DFT results

We ran MACE-MPA-0 (machine-learned potential) on orthorhombic Ge1 Hf1 Pt1 (space group Pnma) (+0.5% biaxial strain in the (010) plane) and found that its strain energy is 0.704 meV/atom and its average of the two in-plane principal stresses (tension taken as positive) is 1.303 GPa.
We ran PET-OMat-S (machine-learned potential) on monoclinic Cu1 Pt1 (space group C2) (-2.4% biaxial strain in the (100) plane) and found that its strain energy is 17.83 meV/atom and its average of the two in-plane principal stresses (tension taken as positive) is -9.142 GPa.
We ran PET-OMat-S (machine-learned potential) on rhombohedral C2 Ge6 Si7 Sn1 (space group R3m) (+1.6% biaxial strain in the (0001) plane, other dimensions held) and found that its strain energy is 5.884 meV/atom and its average of the two in-plane principal stresses (tension taken as positive) is 2.912 GPa.
We ran r²SCAN on anti-K2NiF4-type K4OBr2 (+3% uniaxial strain along [110]) and found that its strain energy is 1.792 meV/atom and its applied uniaxial stress (σ > 0 for tension) is 0.651 GPa.
When hexagonal Fe3 Ir1 (space group P63/mmc) (+3% biaxial strain in the (0001) plane, other dimensions held) is calculated with r²SCAN (remark: doubtful), the strain energy is 44.50 meV/atom.
When rhombohedral Sc1 Se3 Si1 (space group R-3) (+1.5% biaxial strain in the (0001) plane) is calculated with r2SCAN+D3(BJ), the strain energy is 4.090 meV/atom and the average of the two in-plane principal stresses (tension taken as positive) is 1.837 GPa.
When tetragonal La2 P1 (space group I4/mmm) (-2.25% biaxial strain in the (001) plane, other dimensions held) is calculated with SevenNet-0 (machine-learned potential), the strain energy is 7.629 meV/atom and the average of the two in-plane principal stresses (tension taken as positive) is -2.125 GPa.
When monoclinic Cd2 Mg1 Te3 (space group Cc) (-0.5% uniaxial strain along [010]) is calculated with MACE-MPA-0 (machine-learned potential), the strain energy is 0.095 meV/atom and the applied uniaxial stress (σ > 0 for tension) is -0.168 GPa.
We ran CHGNet 0.3.0 (machine-learned potential) on reidite (ZrSiO4) (+0.75% biaxial strain in the (110) plane) and found that its strain energy is 1.348 meV/atom and its average of the two in-plane principal stresses (tension taken as positive) is 2.835 GPa.
When trigonal C2 Cr1 Mo2 N2 Nb1 (space group P-3m1) (-1.5% uniaxial strain along [11-20]) is calculated with PET-OMat-S (machine-learned potential), the strain energy is 3.519 meV/atom and the applied uniaxial stress (σ > 0 for tension) is -7.509 GPa.
When MnCo3 (space group P63/mmc) (-1% biaxial strain in the (0001) plane) is calculated with MEAM (force field), the strain energy is 2.360 meV/atom and the average of the two in-plane principal stresses (tension taken as positive) is -3.450 GPa.
When tetragonal Fe1 Hf1 Pd6 (space group P4/mmm) (-0.8% biaxial strain in the (001) plane) is calculated with PET-OMat-S (machine-learned potential), the strain energy is 1.356 meV/atom and the average of the two in-plane principal stresses (tension taken as positive) is -1.804 GPa.